DFT results

| Formula | Case | Method | In 5s character of the excess-electron orbital in the relaxed anion [%] | Br 4p character of the excess-electron orbital in the relaxed anion [%] | In 5p character of the excess-electron orbital in the relaxed anion [%] | I 5p character of the excess-electron orbital in the relaxed anion [%] | Added-electron orbital character not attributable to occupied free-atom shells (geometry-optimized anion) [%] | RMS radius of the excess-electron orbital in the relaxed anion [Å] |
|---|---|---|---|---|---|---|---|---|
| gaseous InBr2I | name: dibromoiodoindium | ωB97M-V//ωB97X-D3(BJ) | 36 | 23 | 19 | 16 | 6 | 2.4 |